ordered ZnS0.5Se0.5 (space group R3m, #160) was studied in AM05, where its ΔE relative to the P-4m2 configuration equals 2.840 meV atom⁻¹.
ordered Mg0.5Zn0.5O (space group F-43m, #216) was studied in PBEsol, where its ΔE relative to the P-4m2 configuration equals 2.456 meV atom⁻¹.
ordered In0.5Ga0.5Sb (space group F-43m, #216) was studied in PBEsol, where its ΔE relative to the P-4m2 configuration equals 6.153 meV atom⁻¹.
Within PET-OMAD-S (machine-learned potential), ordered GaP0.5As0.5 (space group Ima2, #46) is found to have a ΔE relative to the P-4m2 configuration of 0.782 meV atom⁻¹.
Within Stillinger-Weber (force field), CdZnS2 (space group Ima2) is found to have a ΔE relative to the P-4m2 configuration of 4.356 meV atom⁻¹.
Ga2PN (space group Ima2) (C2 order) was studied in MACE-MPA-0 (machine-learned potential), where its ΔE relative to the P-4m2 configuration equals 8.889 meV atom⁻¹.
CuPt-ordered Al0.5Ga0.5As (space group R3m, #160) was studied in PBE, where its ΔE relative to the P-4m2 configuration equals -0.883 meV atom⁻¹.
Within LDA, AlInSb2 (space group R3m) is found to have a ΔE relative to the P-4m2 configuration of 6.076 meV atom⁻¹.
Within LDA, ordered MgS0.5Se0.5 (space group R3m, #160) is found to have a ΔE relative to the P-4m2 configuration of 1.808 meV atom⁻¹.
ordered Sn0.125Si0.375Ge0.5 (space group I2_12_12_1, #24) was studied in MACE-MPA-0 (machine-learned potential), where its ΔE relative to the P-4m2 configuration equals 0.962 meV atom⁻¹.
ordered Hg0.5Cd0.5Te (space group F-43m, #216) was studied in r2SCAN+rVV10 (remark: doubtful: it includes the strain energy of another functional's geometry), where its ΔE relative to the P-4m2 configuration equals -1.122 meV atom⁻¹.
RbYCdN2 (space group P222, #16) was studied in PBE (remark: doubtful: it includes the strain energy of another functional's geometry), where its ΔE relative to the P-4m2 configuration equals 111.0 meV atom⁻¹.
Within RPBE, ordered In0.75Al0.25P (space group I-42m, #121) is found to have a ΔE relative to the P-4m2 configuration of -8.205 meV atom⁻¹.
Within GFN1-xTB (tight binding), ordered Al0.5Ga0.5P (space group R3m, #160) is found to have a ΔE relative to the P-4m2 configuration of 3.845 meV atom⁻¹.